Computed values

Task: estimate the r2SCAN+rVV10 result for an inhibitor layer of 3-hexyne (bound by hexyne → C6H9* + ½ H2) on bare TiN(100) (1.78 nm² cell, 0.6 molecules per nm²) (remark: its electronic state is in doubt).
Answer: mean d(C-Ti) of the bonds to the surface 2.37 Å, mean Bader charge summed over the atoms of a molecule's largest adsorbed fragment -0.63 e and μ_cell(inhibited) − μ_cell(uninhibited), positive for the positive end outward -0.15 e Å

Task: estimate the r2SCAN+rVV10 result for an inhibitor layer of pyridine (bound by pyridine → C5H4N* + H*) on bare C54-phase TiSi2(001) (surface cell area 1.57 nm², 0.6 molecules nm⁻²) (remark: the slab has a lower form).
Answer: mean d(C-Ti) of the bonds to the surface 2.63 Å, mean d(C-Si) of the bonds to the surface 1.87 Å, mean d(N-Ti) of the bonds to the surface 2.18 Å, mean Bader charge summed over the atoms of a molecule's largest adsorbed fragment -1.04 e and μ_cell(inhibited) − μ_cell(uninhibited), positive for the positive end outward 0.30 e Å